Computed values

When a two-dimensional crystal of SnSSe is calculated with HSE06, the electron affinity χ is 5.2 eV.
When Ge2Ga2Te5 in P-3m1 is calculated with r2SCAN+rVV10, the E_form is -0.1 eV atom⁻¹.
When AlNbO4 in Cmmm, No. 65 (+1% axial strain in the [001] direction) is calculated with GW (G₀W₀@PBE), the calculated Eg (direct) is 3.080 eV.
We ran PBE on PtAu in P-6m2 (remark: doubtful: it includes the strain energy of another functional's geometry) and found that its total energy with respect to the Pm structure is -8.73 meV per atom.
We ran vdW-DF-C09 on ScBi2AlO6 in R3 and found that its E_form is -2.3 eV atom⁻¹.
We ran PBE on Sn2C5Si in R3m and found that its density of states within about 0.2 eV of the Fermi energy is 0.084 states/eV per atom.
We ran PBE on ordered Ta0.5Nb0.5Bi in Imm2, No. 44 (remark: doubtful) and found that its G_Hill is 27.98 GPa, its E_Hill is 77.27 GPa, its Poisson's ratio from the Hill-averaged bulk and shear moduli is 0.381, its polycrystalline longitudinal sound velocity is 3.428 km s⁻¹, its vt (polycrystal) is 1.505 km s⁻¹ and its θD from elastic constants is 177.2 K.
We ran EAM (force field) on PdAu in R-3m, No. 166 (-1.2% axial strain in the [1-100] direction) and found that its energy difference ΔE with respect to the unstrained lattice is 0.724 meV per atom and its axial stress under uniaxial loading (tensile positive) is -1.222 GPa.